orthorhombic Co5 Ge3 in Cmmm, -1.2% biaxial strain in the (010) plane by DFT (PBEsol) => distance from Co to its farthest first-shell neighbor 2.749 Å, lattice strain perpendicular to the (010) planes 1.168 %
monoclinic Al1 Cl1 S1 in P2<sub>1</sub>/m by PBEsol+D3 => G<sub>H</sub> 12.85 GPa, polycrystalline Young's modulus (Hill) 32.54 GPa, ν<sub>VRH</sub> 0.266
tetragonal Al1 Hf2 in I4/mmm by HSE06 hybrid DFT => ΔE<sub>f</sub> -0.30 eV atom⁻¹
tetragonal Cu1 Ga2 Rh4 Zn1 in P4/mmm, P4/mmm order with 33% unlike pairs by SOGGA (remark: doubtful: it includes the strain energy of another functional's geometry) => energy per atom referenced to the P4/mmm-ordered phase with 100% unlike pairs 24.81 meV per atom
Ba2BiPO2Te3 in Cm by HSE06 hybrid DFT => calculated minimum direct band gap 1.645 eV
tetragonal MgC<sub>2</sub> (magnesium acetylide) in P4<sub>2</sub>/mnm, +1.6% biaxial strain in the (001) plane, other dimensions held by r2SCAN meta-GGA => median energy of optical excitations 7.143 eV, E<sub>strain</sub> 4.793 meV per atom, mean in-plane stress σ<sub>∥</sub> (positive = tensile) 3.709 GPa
rhombohedral Ba1 Be2 F8 Na2 in R-3m, on the lattice of Na2SrBe2F8 by PBE0 => calculated energy band gap 10.09 eV
rhombohedral Co1 Ni2 Ru1 Si8 in R-3m, -2% uniaxial strain along [1-100] by DFT (PBEsol) => V/N 13.2 Å^3/atom
monoclinic Ta1 W6 in C2/m by DFT-LDA (remark: doubtful: it includes the strain energy of another functional's geometry) => ΔE<sub>f</sub> -0.03 eV atom⁻¹
tetragonal Hf1 O4 Sr2 in I4/mmm, at 15 GPa by SOGGA => V/N 13.6 Å^3/atom
tetragonal C1 Fe2 Ru1 Zn1 in P4/mmm, at 15 GPa by TM => calculated energy band gap 0.00 eV
monoclinic Ir1 O6 Sr2 Ti1 in C2/m, on the lattice of Sr2HfIrO6 by r2SCAN meta-GGA => average nearest-neighbor distance ⟨d<sub>NN</sub>⟩ 2.146 Å, average distance from the Ti site to its 6 nearest neighbors 1.990 Å
monoclinic Cl8 Hg2 K2 Pd1 in C2/m by PET-OMat-S (machine-learned potential) => V/N 30.4 Å^3/atom
SrCuBi in P4/nmm by MS-B86bl => V/N 27.6 Å^3/atom
trigonal Au2 Ca1 Mg1 Si2 in P-3m1 by PET-OMat-S (machine-learned potential) (remark: without LO-TO splitting) => top zone-centre optical mode 279 cm⁻¹
hexagonal TiS<sub>2</sub> (titanium disulfide) in P6<sub>3</sub>/mmc by rev-vdW-DF2 => reflectivity at 589 nm 27.72 %, refractive index at 589 nm 2.832, extinction coefficient at 589 nm 0.994, refractive index at 193 nm 0.995, extinction coefficient at 193 nm 1.810 [experiment: TiS2 (P-3m1): refractive index = 3.79 (at 589 nm, only one index listed)]